{"formula": "1T-nickel ditelluride", "sg": "P3̄m1, no. 164", "case": "(0001) in-plane biaxial strain of -2%", "xc": "PBE+D3(BJ)", "remark": "doubtful: the average over energy may be far from the value at the Fermi level itself, and can even change the other way", "average DOS within approximately ±0.2 eV of the Fermi level [states/eV per atom]": 0.552}